formula; space group; case; theory; remark; result
KRuO3; R-3; neutral K vacancy defect (v_K), 70-atom host supercell; r²SCAN; doubtful: the cells may differ in a second way, such as a distortion that only some of them made, so their differences needn't come from the stated change; DOS near E_F (about ±0.4 eV) 0.355 states/eV per atom
BaHf3N4; P6_3/mmc; -; optPBE-vdW; -; DOS near E_F (about ±0.4 eV) 0.271 states/eV per atom
Zr3Pt3AlGa2; Amm2; -; optB88-vdW; -; DOS near E_F (about ±0.4 eV) 0.397 states/eV per atom
Ti3Pd5; P4/mmm; Nb substitutional on Ti (Nb_Ti) (next to 9 Pd and 5 Ti), substitution level 1/12; r²SCAN-L; -; DOS near E_F (about ±0.4 eV) 0.794 states/eV per atom
Ba3YHf2O9; P-3m1; -; HSE06; doubtful: a missing or small moment may come from starting with too little spin, or none; DOS near E_F (about ±0.4 eV) 0.519 states/eV per atom
Fe7CoB4; Amm2; -; PBEsol; -; "DOS near E_F (about ±0.4 eV) 0.867 states/eV per atom; spin polarization near the Fermi level -8.55 %; largest single-site spin moment (m_max) 1.858 μ_B"
NbWSe2Te2; Cm; -; rVV10; -; "DOS near E_F (about ±0.4 eV) 0.647 states/eV per atom; VRH shear modulus G 23.43 GPa; isotropic Young's modulus in the Voigt–Reuss–Hill (VRH) scheme 59.46 GPa; Poisson's ratio (Voigt–Reuss–Hill average) 0.269"
Ti2Ge; P31m; -; r²SCAN; -; DOS near E_F (about ±0.4 eV) 0.642 states/eV per atom
Au3CuIn2; P4mm; -; HSE06; -; DOS near E_F (about ±0.4 eV) 0.292 states/eV per atom
Ti2AlC MAX phase; P63/mmc; V substituting for Ti, 1 in 16; TM; -; DOS near E_F (about ±0.4 eV) 0.391 states/eV per atom
ordered Sn0.6Ge0.1Si0.3; P1; neutral Si vacancy defect (v_Si) (next to 1 Ge and 3 Si), 30-atom host supercell; OFR2; doubtful: a label or description may not fit the structure that was computed; DOS near E_F (about ±0.4 eV) 0.256 states/eV per atom
Ca8PtIn2; P-1; Ag substitutional on In (Ag_In), substitution level 1/6; r²SCAN; -; DOS near E_F (about ±0.4 eV) 0.713 states/eV per atom